LuSn<sub>2</sub> (Cmcm) (r2SCAN-relaxed structure, c < a < b) was studied in r²SCAN, where its average Fermi velocity equals 9.04 ×10⁵ m/s. Within LAK, L10 CuAu (P4/mmm) (r2SCAN structure) (remark: the lattice has imaginary phonons at 295 K in one or more functionals) is found to have an average Fermi velocity of 12.9 ×10⁵ m/s. SrPd<sub>2</sub>Bi<sub>2</sub> (P4/nmm) (geometry optimized at the r²SCAN level) was studied in r²SCAN (remark: without dispersion, so weakly bound layers or chains may lie too far apart), where its average Fermi velocity equals 6.11 ×10⁵ m/s. Within GGA-PBEsol, Ta2V3Si (P63/mmc) (r2SCAN structure) is found to have an average Fermi velocity of 2.98 ×10⁵ m/s. Zr<sub>5</sub>Ni<sub>4</sub>Al (P4/m) (geometry optimized at the r²SCAN level) was studied in r2SCAN+SOC, where its average Fermi velocity equals 2.93 ×10⁵ m/s. BaAg2Ge2 (I4/mmm) (r2SCAN structure) was studied in r2SCAN+SOC, where its average Fermi velocity equals 8.34 ×10⁵ m/s. Li2Pd3B (P4332) (r2SCAN structure) was studied in r²SCAN, where its average Fermi velocity equals 3.67 ×10⁵ m/s. Within HSE, rock-salt LuTe (Fm-3m) (r2SCAN structure) (remark: without dispersion, so weakly bound layers or chains may lie too far apart; the lattice has imaginary phonons at 295 K in one or more functionals) is found to have an average Fermi velocity of 9.77 ×10⁵ m/s. CaGe2 (P63mc) (r2SCAN structure) was studied in LAK, where its average Fermi velocity equals 4.96 ×10⁵ m/s. Within r²SCAN, Cs<sub>2</sub>AgAuCl<sub>6</sub> (Fm-3m) (geometry optimized at the r²SCAN level) (remark: without dispersion, so weakly bound layers or chains may lie too far apart) is found to have an average Fermi velocity of 6.11 ×10⁵ m/s. BaPdSi3 (I4mm) (r2SCAN structure) was studied in r2SCAN+SOC, where its average Fermi velocity equals 7.84 ×10⁵ m/s. Au<sub>2</sub>InGa<sub>2</sub> (P6<sub>3</sub>/mmc) (geometry optimized at the r²SCAN level) was studied in HSE, where its average Fermi velocity equals 12.2 ×10⁵ m/s. La<sub>2</sub>RhIn<sub>8</sub> (P4/mmm) (geometry optimized at the r²SCAN level) was studied in r2SCAN+SOC, where its average Fermi velocity equals 7.34 ×10⁵ m/s. β-W-type Nb<sub>3</sub>In (geometry optimized at the r²SCAN level) was studied in LAK (remark: the lattice has imaginary phonons at 295 K in one or more functionals), where its average Fermi velocity equals 2.95 ×10⁵ m/s. Within r²SCAN, NbNiB<sub>2</sub> (Pnma) (r²SCAN geometry, b < a < c setting) is found to have an average Fermi velocity of 3.96 ×10⁵ m/s. Within r2SCAN+SOC, Ti2GaC MAX phase (P63/mmc) (r2SCAN structure) is found to have an average Fermi velocity of 5.15 ×10⁵ m/s. Within r²SCAN, HfAs2 (Pnma) (r2SCAN structure, axes b < a < c) is found to have an average Fermi velocity of 4.89 ×10⁵ m/s. Ta2AlC MAX phase (P63/mmc) (r2SCAN structure) was studied in r²SCAN, where its average Fermi velocity equals 7.08 ×10⁵ m/s. LiRh<sub>2</sub>Si<sub>2</sub> (P4/mbm) (geometry optimized at the r²SCAN level) was studied in GGA-PBEsol, where its average Fermi velocity equals 6.63 ×10⁵ m/s. monoclinic Nb6C5 (C2/m) (r2SCAN structure, axes c < a < b) was studied in GGA-PBEsol, where its average Fermi velocity equals 4.49 ×10⁵ m/s. Within r²SCAN, Ba<sub>3</sub>Pt<sub>4</sub>Al<sub>4</sub> (Cmcm) (r²SCAN geometry, b < a < c setting) is found to have an average Fermi velocity of 3.95 ×10⁵ m/s. NbNiGe (Pnma) (r²SCAN geometry, b < a < c setting) was studied in LAK, where its average Fermi velocity equals 2.77 ×10⁵ m/s. Rh<sub>3</sub>Pb<sub>2</sub>Se<sub>2</sub> (R-3m) (geometry optimized at the r²SCAN level) was studied in LAK, where its average Fermi velocity equals 3.86 ×10⁵ m/s. Within LAK, Mg<sub>5</sub>In<sub>2</sub> (Ibam) (r2SCAN-relaxed structure, c < a < b) is found to have an average Fermi velocity of 9.32 ×10⁵ m/s.